DFT results

[SevenNet-l3i5 (machine-learned potential)] Al4GaSc3O12 (R3): lowest optical phonon at the zone centre (negative if imaginary) = 155.5 cm⁻¹
[revPBE+D3(BJ)] diantimony tritelluride (Sb2Te3), two-dimensional crystal, ε_biax = +1% in plane: lowest optical phonon at the zone centre (negative if imaginary) = 48.94 cm⁻¹
[DFT (LDA)] CuAu-ordered GaP0.5As0.5 (P-4m2): lowest optical phonon at the zone centre (negative if imaginary) = 86.36 cm⁻¹
[MEAM (force field)] Co3Fe2Mn (Cmmm): lowest optical phonon at the zone centre (negative if imaginary) = 72.62 cm⁻¹
[DFT-r2SCAN] ordered Ge0.25Si0.75 (P-4m2): lowest optical phonon at the zone centre (negative if imaginary) = 134.0 cm⁻¹
[PET-MAD-S 1.6 (machine-learned potential)] ordered TlGaS1.5Se0.5 (Pm): lowest optical phonon at the zone centre (negative if imaginary) = 43.15 cm⁻¹
[PET-MAD-S 1.6 (machine-learned potential)] WRu (P4/mmm): lowest optical phonon at the zone centre (negative if imaginary) = 127.2 cm⁻¹
[DFT-PBEsol] ordered Hf0.5Ti0.5O2 (C2/m): lowest optical phonon at the zone centre (negative if imaginary) = 35.18 cm⁻¹
[SevenNet-0 (machine-learned potential)] TaBiCa2O6 (I4/m): lowest optical phonon at the zone centre (negative if imaginary) = -195.4 cm⁻¹
[DFT-r2SCAN] ordered YSc0.5Al0.5N2 (P2/m): lowest optical phonon at the zone centre (negative if imaginary) = -60.60 cm⁻¹
[SevenNet-l3i5 (machine-learned potential)] FeRuS4 (P2/m): lowest optical phonon at the zone centre (negative if imaginary) = 134.2 cm⁻¹
[non-SCC DFTB (tight binding)] high cristobalite (silicon(IV) oxide), biaxially strained by -1% in the (111) plane: lowest optical phonon at the zone centre (negative if imaginary) = -135.4 cm⁻¹